r2SCAN meta-GGA gives monoclinic CuAuSe2S2 in P2_1/m a principal component of the electric field gradient at the copper site of -1.08 ×10²¹ V/m², a η_Q(Cu) of 0.40, a size of the Cu NMR quadrupolar coupling C_Q of 5.74 MHz, a Cu NQR frequency ν_NQR (highest line) of 2.94 MHz, a principal component of the electric field gradient at the sulfur site of 18.1 ×10²¹ V/m² and a η_Q(S) of 0.83. r2SCAN meta-GGA gives hexagonal V4SiC2As in P-6m2 an average Bader charge of V of 1.30 e, an average Bader charge of Si of -0.78 e, an average Bader charge of C of -1.75 e and an average Bader charge of As of -0.92 e. r²SCAN shifted to the HSE06 gap gives tetragonal SmAgS2 in P4_32_12 a long-wavelength refractive index of 2.49, a high-frequency dielectric constant ε_∞ of 6.22, an index of refraction at 589 nm of 2.67, a Δn (long-wavelength limit) of 0.031, a birefringence Δn at 589 nm of 0.033 and an Abbe no. of 11. r2SCAN meta-GGA gives orthorhombic La2Ir2CuSi3 in Amm2 a copper 3d occupation number per atom of 9.7, a centre of gravity of the occupied Cu 3d states with respect to the Fermi energy of -3.56 eV, a silicon 3p occupation number per atom of 2.9 and a centre of gravity of the occupied Si 3p states with respect to the Fermi energy of -3.52 eV. HSE06 hybrid DFT predicts that trigonal MgSnVCl6 in P-31c has a calculated direct gap E_g^dir of 3.42 eV and a calculated band gap with SOC of 3.19 eV. r2SCAN meta-GGA gives cubic Au2PdIn in F-43m a lightness (L*) of 78, a colour parameter a* of 9, a colour coordinate b* of 22 and a metric chroma C*_ab of 23. r2SCAN meta-GGA gives orthorhombic Mg2Pd3Zn3 in Pmmm a formation enthalpy of -0.51 eV atom⁻¹. r2SCAN meta-GGA predicts that beta-LiAsSe2 has an electron m* (∥ b) of 0.14 m_0, an effective electron mass in the c direction of 1.0 m_0 and an electron effective mass perpendicular to the bc plane of 3.6 m_0. r²SCAN+rVV10 predicts that triclinic C10H8ClMnN3O2 in P-1 has an atomic volume of 10.7 Å³/atom. r2SCAN meta-GGA gives Pd4InSn12 in Im-3 a calculated band gap with SOC of 0.00 eV. r2SCAN meta-GGA gives Sr2Au5Zn2 in P4/mmm an intraband plasma frequency of 5.36 eV, an RMS Fermi velocity of 9.22 ×10⁵ m/s, a ρ_0λ product of 16.4 ×10⁻¹⁶ Ω m², a minimum unscreened plasma frequency of 4.64 eV, a largest principal value of ω_p of 5.68 eV and a best-axis ρλ of 14.8 ×10⁻¹⁶ Ω m². r2SCAN meta-GGA predicts that Sc3TiCo8 in R3m has a ⟨V_Bader⟩(Sc) of 10.5 Å^3, a ⟨V_Bader⟩(Ti) of 11.1 Å^3 and a ⟨V_Bader⟩(Co) of 14.7 Å^3. r²SCAN+rVV10 gives rhombohedral NaUSb2S6 in R3 an electron eff. mass (ab plane) of 6.6 m_0 and an effective electron mass in the c direction of 13 m_0. r2SCAN meta-GGA gives Ba2MgAl3Ge4 in P-4m2 an elastic stiffness C11 of 82.1 GPa, an elastic stiffness C12 of 58.8 GPa, an elastic stiffness C13 of 28.8 GPa, an elastic stiffness C33 of 101 GPa, an elastic stiffness C44 of 43.8 GPa and an elastic stiffness C66 of 23.2 GPa. r2SCAN meta-GGA gives orthorhombic Ca3Al2Ge2 in Immm a Ca 3d projected DOS at the Fermi level (states/eV per Ca atom) of 0.28, an Al 3p projected DOS at the Fermi level (states/eV per Al atom) of 0.22, a Ge 4s projected DOS at the Fermi level (states/eV per Ge atom) of 0.001 and a Ge 4p projected DOS at the Fermi level (states/eV per Ge atom) of 0.13. r²SCAN shifted to the HSE06 gap predicts that orthorhombic Sr2CaF6 in Immm has a threshold energy for direct absorption of 1 per micrometer of 9.27 eV, a calculated offset of the absorption onset above the band gap of 0.20 eV, a threshold energy for direct absorption of 10 per micrometer of 9.79 eV, an α_direct at λ = 589 nm of 0.00 per μm and a photovoltaic efficiency limit of a 0.5 μm film from direct optical transitions of 0.0 %. r2SCAN meta-GGA predicts that orthorhombic Hf4Mn3Cu in Pmmm has a DOS(E_F) (with SOC) of 1.09 per eV per atom and an E_coh (SOC) of 4.75 eV atom⁻¹. r2SCAN meta-GGA predicts that KTlSc2S4 in P-6m2 has a minimum Sc–S interatomic distance of 2.61 Å, a minimum K–S interatomic distance of 3.14 Å and a minimum Tl–S interatomic distance of 3.20 Å. r2SCAN meta-GGA gives tetragonal Sr2GaO3Cl in P4/nmm a calculated direct gap E_g^dir of 3.74 eV. r²SCAN+rVV10 predicts that orthorhombic Tl4TeSe2 in Cmcm has a ⟨V_Bader⟩(Tl) of 30.3 Å^3, a ⟨V_Bader⟩(Te) of 40.0 Å^3 and a ⟨V_Bader⟩(Se) of 33.1 Å^3. r2SCAN meta-GGA gives rhombohedral Nb2Ru3Sn2 in R3m a m_e* of 0.31 m_0. r2SCAN meta-GGA gives monoclinic La3RhAu2 in C2/m a spectral position of the reflectivity minimum of 480 nm and a dip reflectance of 39 %. r²SCAN+U+rVV10 predicts that rhombohedral TlMoCl6 in R-3m has a ⟨V_Bader⟩(Tl) of 29.8 Å^3, a ⟨V_Bader⟩(Mo) of 11.2 Å^3 and a ⟨V_Bader⟩(Cl) of 28.2 Å^3. r2SCAN meta-GGA predicts that rhombohedral CaReF6 in R-3 has a magnitude of the spin contribution to the rhenium magnetic moment in the presence of SOC of 1.46 Bohr magnetons.